Simulation summary

## AlGaSb2 in R3m
PET-OMAD-S (machine-learned potential) results
mean atomic volume: 28.8 Å³/atom

## F6MnTi in Fm-3m
MS-B86bl results
mean atomic volume: 16.3 Å³/atom

## LaYO3 in P21/m
DFT (PBEsol) results
mean atomic volume: 18.2 Å³/atom

## Ca2RhPdZn in Cm
HSE06 hybrid DFT results
mean atomic volume: 21.0 Å³/atom

## Al6AsNP4 in P3m1
PET-OMAD-S (machine-learned potential) results
mean atomic volume: 19.1 Å³/atom

## CsRbTe2 in Pmc21, (001) biaxial strain, ε = -1%
DFT (PBEsol) results
mean atomic volume: 40.0 Å³/atom

## PdPtSb2 in P-3m1
HISS results
mean atomic volume: 20.3 Å³/atom

## MoS2Se6Ti3 in Pmm2
r2SCAN+D3(BJ) results
mean atomic volume: 20.9 Å³/atom